Simulation summary

* H-covered Si(111), reaction AsH3(g) + H* → AsH2* + H2(g) (exchange with a surface group; the two bonds swap partners) at a surface Si atom, 1.15 nm² cell: HSE06-D3(BJ)//r²SCAN+rVV10 (remark: not checked against measurements) initial-state adsorption energy ΔE_ads (negative if energetically favourable) -0.23 eV, energy of the separated products relative to the separated reactants -0.55 eV, relative energy of the adsorbed product state before desorption (separated reactants = 0) -0.61 eV, volatile by-product desorption energy 0.06 eV
* Si0.5Ge0.5(100), with OH on each dimer's Si and H on its Ge, on alternate sides of the row, reaction O-H* + HfCl4 → O-HfCl3* + HCl (first ligand exchange), 1.22 nm² cell: rev-vdW-DF2//r²SCAN+rVV10 (remark: not checked against measurements; one random arrangement of the alloy) binding energy before reaction (negative if bound) -1.03 eV, overall reaction energy, from separated reactants to separated products -0.38 eV, energy change from separated reactants to products still adsorbed on the surface -0.77 eV, energy of desorption of the gaseous product 0.39 eV
* low-quartz SiO2 (0001) surface covered with geminal silanols at 9.7 OH groups per nm², etch step (*O)2SiF2 + MeOH(g) → (*O)SiF2(OCH3) + *OH (MeOH breaking the Si-O back bond), 1.44 nm² supercell: HSE06-D3(BJ)//r²SCAN+rVV10 (remark: not checked against measurements) binding energy of the reactant to the surface (negative if bound) -0.77 eV, E_rxn (product minus isolated reactants) -0.18 eV
* otherwise H-covered Ge(110), reaction H2S(g) → SH* + H* (dissociative adsorption) at two bonded surface atoms (bare Ge and bare Ge), 1.36 nm² cell: HSE06-D3(BJ)//r²SCAN+rVV10 with a CCSD(T) cluster correction (remark: not checked against measurements) binding energy before reaction (negative if bound) -0.71 eV, energy change on going from the separated reactants to the product -1.91 eV
* β-Si3N4(0001) surface with 6.0 NH2/nm² and 6.0 NH/nm², reaction N-H* + GaEt3 → N-GaEt2* + C2H6 (first ligand exchange), surface cell area 1.50 nm²: HSE06-D3(BJ)//r²SCAN+rVV10 (remark: not checked against measurements) binding energy before reaction (negative if bound) -1.26 eV, overall reaction energy, from separated reactants to separated products -1.06 eV, reaction energy from separated reactants to separated products, best site found -1.25 eV, energy change from separated reactants to products still adsorbed on the surface -1.34 eV, energy of desorption of the gaseous product 0.29 eV
* 4H-SiC(0001) with bilayer steps and an adsorbed H layer, reaction NH2(g) + H* → NH3(g) (abstraction by a radical) at a surface C atom at a step's edge, surface cell area 2.62 nm²: rev-vdW-DF2//r²SCAN+rVV10 (remark: not checked against measurements) binding energy before reaction (negative if bound) -0.21 eV, overall reaction energy, from separated reactants to separated products -0.50 eV, energy change from separated reactants to products still adsorbed on the surface -0.73 eV, energy of desorption of the gaseous product 0.24 eV